Computed values

Q: What does PBEsol give for rhombohedral Zr5N4 in R-3m (at a pressure of 5 GPa)?
A: The DOS near EF (about ±0.2 eV) is 0.488 states/eV per atom.